Simulation summary

1. near-interface O vacancy with added NH, for a-HfO$_{2}$ on a-In$_{3}$GaZn$_{2}$O$_{8}$, 0.5 Å into the amorphous In3GaZn2O8 from interface 1: r2SCAN (remark: one site in one model; shallow levels aren't counted; the passivant doesn't stay bonded at the defect; includes a wider rearrangement of the stack) stable charge with the Fermi level at the VBM of amorphous In3GaZn2O8 4 e, stable charge with the Fermi level at the CBM of amorphous In3GaZn2O8 0.00 e